Formula & Symmetry & System & Method & Calculated band gap [eV] \\
\hline
CrRe₃C₂ & P6̄m2 & nonmagnetic calculation & r2SCAN & 0.00 \\
Sc₃AlO₆ & R3̄ & - & r2SCAN+rVV10 & 4.98 \\
tin(IV) fluoride & I4/mmm & - & HSE06 & 5.65 \\
Cd₃Te₂Cl₂ & Amm2 & - & G0W0 with spin-orbit coupling & 2.18 \\
PbBiCuO2Te & P4/nmm & - & HSE06 & 0.23 \\
Ca₈HgGe₁₅O₄₀ & Cm & - & r2SCANh & 2.41 \\
TlGa₁₁Sb₁₂ & P3m1 & - & HSE06 & 0.60 \\
KB₄CN₃ & P6̄m2 & - & r2SCAN & 1.46 \\